DFT results

Within HSE06 hybrid DFT, a (110)-oriented surface of Sc5IrNi4 [P4/mmm] (slab thickness = 4.4 Å) is found to have a work function of 3.21 eV. Within TM, a (100)-oriented surface of Y3Ir [Pnma] (slab thickness = 7.2 Å) is found to have a work function of 3.09 eV. A (001) film of WCr (about 13 Å thick ({110} on the underlying cubic axes)) was studied in GGA-PBEsol, where its work function equals 4.92 eV. The (100) surface of MnCoSn4 [I422] (12.9 Å film) was studied in HSE06 hybrid DFT (remark: doubtful), where its work function equals 4.19 eV. A (100)-oriented surface of MnB [Cmcm] (slab thickness = 8.7 Å) was studied in r2SCAN meta-GGA, where its work function equals 4.06 eV. A (10-10)-oriented surface of Ca2Mg3Ag [P63/mmc] (slab thickness = 5.3 Å) was studied in HSE06 hybrid DFT, where its work function equals 2.96 eV. Within r2SCAN meta-GGA, a (10-11)-oriented surface of CaSn2Bi2 [R-3m] (slab thickness = 11.6 Å) is found to have a work function of 4.31 eV. A (101)-oriented surface of La2PdGa10 [I4/mmm] (slab thickness = 4.3 Å) was studied in HSE06 hybrid DFT, where its work function equals 3.97 eV.